Computed values

1. BaSr2CaPd (space group P4/mmm): GGA-PBEsol (remark: without LO-TO splitting) highest Γ-point phonon frequency 176 cm^-1
2. BaYAgSe3 (space group Cmcm): WC ΔHf -1.67 eV atom⁻¹
3. CdIn2S2Se2 (space group C2): WC (remark: doubtful: it includes the strain energy of another functional's geometry) ΔHf -0.56 eV atom⁻¹
4. CaMg2NP (space group P4/mmm): LDA calculated energy band gap 0.16 eV